Simulation summary

When the tetragonal BaCaGa (101) surface (space group P4/nmm) (slab thickness = 8.6 Å) is calculated with GGA-PBEsol, the ⟨dNN⟩ is 3.210 Å, the slab thickness d between the centres of the outermost atoms is 6.889 Å and the minimum distance between any two atoms is 3.026 Å. We ran HSE06 hybrid DFT on the tetragonal KNaCdSnS4 (100) surface (space group I-4) (slab thickness = 17.4 Å) and found that its ⟨dNN⟩ is 2.555 Å, its slab thickness d between the centres of the outermost atoms is 16.63 Å and its minimum distance between any two atoms is 2.314 Å.